Compound & Symmetry & Method & Average volume per atom [A^3/atom] \\
\hline
GaAl2P3 & #9 & SevenNet-0 (machine-learned potential) & 20.9 \\